Relaxed structures from a DFT study of O on P's site next to O on P's site in GaP (F-43m)

They can include metastable forms, forms that only their symmetry keeps from distorting, and reference structures, such as a clean host or a free molecule. Many lattices were held, and may come from another functional. Learned potentials proposed many of the starting structures, and made any amorphous part.

A supercell with the defect (32 Ga, 2 O and 30 P atoms, charge +2), relaxed in r2SCAN:
64
Lattice="0 0 10.9039 0 10.9039 0 -10.9039 0 0" pbc="T T T"
Ga -5.44 0.014 0.017
Ga -0.001 -0.001 0.003
Ga -2.738 8.233 0.049
Ga -8.226 2.726 0.05
Ga -2.669 2.824 0.194
P -9.696 1.42 1.424
P -4.092 1.403 1.405
P -6.838 4.097 1.355
P -9.533 6.845 1.387
P -4.033 6.759 1.355
P -6.811 9.563 1.388
P -1.372 9.625 1.428
O -1.65 3.81 1.642
Ga -2.669 5.258 2.627
Ga -8.226 0.047 2.73
Ga -5.511 2.725 2.728
Ga -0.4 2.722 2.73
Ga -8.225 5.401 2.726
Ga -5.399 8.177 2.729
Ga -0.06 8.175 2.723
Ga -2.668 0.19 2.823
O -1.646 1.625 3.826
P -9.696 4.028 4.032
P -4.092 4.047 4.049
P -1.368 6.722 4.023
P -6.838 1.351 4.1
P -6.811 6.788 4.067
P -9.54 9.506 4.067
P -4.032 9.597 4.098
Ga -2.669 2.628 5.262
Ga -8.225 2.722 5.405
Ga -5.439 5.436 5.439
Ga -2.735 8.126 5.395
Ga 0 5.448 5.452
Ga -8.142 8.149 5.458
Ga -5.457 10.894 5.462
Ga -10.694 10.675 5.682
P -1.372 4.024 6.73
P -9.539 1.385 6.849
P -4.032 1.354 6.76
P -6.811 4.064 6.792
P -9.534 6.803 6.806
P -4.089 6.805 6.8
P -6.808 9.534 6.822
P -1.414 9.52 6.836
Ga -2.738 5.404 8.123
Ga -8.14 5.458 8.149
Ga -2.735 0.057 8.231
Ga -5.4 2.724 8.18
Ga -0.06 2.73 8.179
Ga -10.871 8.181 8.174
Ga -5.434 8.18 8.176
Ga -8.142 10.898 8.206
P -9.533 4.065 9.51
P -6.806 6.822 9.534
P -1.413 6.841 9.515
P -6.811 1.385 9.568
P -1.368 1.429 9.633
P -4.033 4.097 9.597
P -9.534 9.549 9.552
P -4.089 9.556 9.552
Ga -10.677 5.702 10.654
Ga -5.457 5.463 10.893
Ga -8.14 8.206 10.898

A supercell with the defect (32 Ga, 2 O and 30 P atoms, charge +2), relaxed in HSE06:
64
Lattice="0 0 10.9039 0 10.9039 0 -10.9039 0 0" pbc="T T T"
Ga -5.439 0.013 0.016
Ga 0 0.001 0.004
Ga -8.226 2.725 0.053
Ga -2.736 8.234 0.052
Ga -2.669 2.825 0.199
P -9.702 1.424 1.427
P -4.093 1.402 1.405
P -6.837 4.097 1.354
P -4.032 6.758 1.356
P -9.529 6.85 1.388
P -6.811 9.567 1.389
P -1.373 9.629 1.431
O -1.658 3.805 1.647
Ga -2.669 5.253 2.627
Ga -8.227 0.049 2.729
Ga -5.51 2.724 2.728
Ga -0.412 2.722 2.73
Ga -8.226 5.399 2.726
Ga -5.401 8.176 2.728
Ga -0.061 8.176 2.723
Ga -2.668 0.194 2.826
O -1.653 1.628 3.823
P -9.702 4.025 4.028
P -4.092 4.047 4.05
P -1.37 6.721 4.02
P -6.838 1.352 4.1
P -6.811 6.786 4.066
P -9.536 9.503 4.066
P -4.032 9.597 4.097
Ga -2.668 2.626 5.258
Ga -8.227 2.723 5.403
Ga -5.439 5.435 5.439
Ga -2.734 8.124 5.393
Ga 0 5.448 5.451
Ga -8.141 8.146 5.458
Ga -5.456 10.893 5.463
Ga -10.677 10.658 5.698
P -1.373 4.021 6.727
P -4.032 1.355 6.759
P -6.811 4.063 6.789
P -9.537 6.804 6.806
P -4.088 6.805 6.8
P -6.81 9.534 6.822
P -1.416 9.52 6.836
P -9.536 1.386 6.852
Ga -2.737 5.4 8.121
Ga -8.138 5.457 8.146
Ga -2.734 0.059 8.232
Ga -5.401 2.724 8.18
Ga -0.061 2.729 8.18
Ga -10.877 8.182 8.174
Ga -5.435 8.18 8.176
Ga -8.141 10.898 8.21
P -9.529 4.064 9.506
P -6.807 6.822 9.533
P -1.415 6.842 9.513
P -6.811 1.386 9.57
P -1.37 1.431 9.635
P -4.032 4.095 9.597
P -9.537 9.55 9.552
P -4.088 9.555 9.551
Ga -10.66 5.717 10.639
Ga -5.456 5.463 10.892
Ga -8.138 8.21 10.899

A supercell with the defect (32 Ga, 2 O and 30 P atoms, charge +2), relaxed in PBEsol:
64
Lattice="0 0 10.9039 0 10.9039 0 -10.9039 0 0" pbc="T T T"
Ga -5.442 0.01 0.015
Ga -2.737 8.235 0.05
Ga -10.902 10.902 0.004
Ga -8.224 2.726 0.052
Ga -2.67 2.824 0.198
P -9.695 1.42 1.424
P -4.097 1.401 1.404
P -6.835 4.098 1.354
P -9.528 6.849 1.389
P -4.032 6.76 1.356
P -6.812 9.563 1.388
P -1.371 9.627 1.429
O -1.651 3.809 1.643
Ga -2.67 5.254 2.629
Ga -8.226 0.047 2.73
Ga -5.512 2.724 2.728
Ga -0.404 2.721 2.731
Ga -8.224 5.399 2.726
Ga -5.4 8.176 2.728
Ga -0.06 8.175 2.723
Ga -2.669 0.191 2.824
O -1.643 1.618 3.834
P -9.696 4.028 4.032
P -1.367 6.719 4.023
P -6.837 1.35 4.102
P -4.097 4.048 4.051
P -6.811 6.788 4.067
P -9.538 9.504 4.066
P -4.033 9.596 4.098
Ga -2.669 2.628 5.261
Ga -8.226 2.722 5.405
Ga -5.442 5.437 5.442
Ga -2.734 8.123 5.392
Ga -10.902 5.448 5.454
Ga -8.144 8.151 5.459
Ga -5.455 10.893 5.463
Ga -10.699 10.677 5.679
P -1.371 4.023 6.729
P -4.032 1.354 6.76
P -6.812 4.064 6.793
P -9.534 6.804 6.807
P -4.089 6.806 6.8
P -6.808 9.534 6.822
P -1.42 9.52 6.836
P -9.538 1.386 6.852
Ga -2.737 5.402 8.121
Ga -2.734 0.06 8.233
Ga -5.4 2.723 8.18
Ga -0.06 2.729 8.181
Ga -8.141 5.459 8.15
Ga -10.872 8.184 8.172
Ga -5.435 8.18 8.176
Ga -8.144 10.897 8.205
P -9.528 4.063 9.507
P -6.806 6.822 9.533
P -1.417 6.847 9.509
P -4.089 9.556 9.55
P -6.812 1.385 9.567
P -1.367 1.429 9.637
P -4.032 4.096 9.596
P -9.534 9.549 9.551
Ga -10.67 5.712 10.644
Ga -5.455 5.464 10.892
Ga -8.141 8.206 10.896

A supercell with the defect (32 Ga, 2 O and 30 P atoms, charge +2), relaxed in RPBE:
64
Lattice="0 0 10.9039 0 10.9039 0 -10.9039 0 0" pbc="T T T"
Ga -5.44 0.013 0.018
Ga -2.743 8.23 0.047
Ga -8.218 2.725 0.052
Ga -2.657 2.818 0.186
P -9.683 1.414 1.419
P -4.075 1.397 1.413
P -6.829 4.095 1.357
P -9.536 6.838 1.392
P -4.03 6.756 1.361
P -6.813 9.559 1.386
P -1.37 9.617 1.419
O -1.596 3.827 1.625
Ga -2.657 5.266 2.635
Ga -8.221 0.043 2.726
Ga -5.501 2.722 2.73
Ga -0.351 2.714 2.737
Ga -8.218 5.4 2.727
Ga -5.404 8.172 2.726
Ga -0.057 8.176 2.721
Ga -2.654 0.161 2.83
O -1.55 1.543 3.909
P -9.683 4.033 4.038
P -1.366 6.728 4.028
P -6.835 1.352 4.1
P -4.075 4.039 4.056
P -6.818 6.793 4.069
P -9.558 9.526 4.061
P -4.038 9.589 4.096
Ga -2.654 2.622 5.291
Ga -8.221 2.726 5.409
Ga -5.44 5.434 5.439
Ga -2.74 8.124 5.397
Ga -10.901 5.454 5.456
Ga -8.162 8.166 5.454
Ga -5.456 10.895 5.46
Ga -10.792 10.77 5.586
P -1.369 4.032 6.739
P -9.558 1.391 6.83
P -4.038 1.356 6.766
P -6.813 4.066 6.797
P -9.54 6.812 6.811
P -4.096 6.806 6.803
P -6.815 9.539 6.817
P -1.429 9.541 6.815
Ga -2.743 5.405 8.125
Ga -2.74 0.055 8.232
Ga -5.404 2.726 8.183
Ga -0.057 2.731 8.18
Ga -8.152 5.458 8.155
Ga -10.889 8.197 8.159
Ga -5.447 8.181 8.175
Ga -8.162 10.902 8.19
P -9.536 4.06 9.519
P -6.811 6.818 9.538
P -1.423 6.847 9.508
P -9.54 9.545 9.544
P -4.096 9.553 9.55
P -6.818 1.383 9.562
P -1.366 1.424 9.628
P -4.03 4.091 9.6
Ga -10.708 5.681 10.675
Ga -5.453 5.462 10.894
Ga -8.152 8.2 10.897
Ga -10.901 10.9 10.901
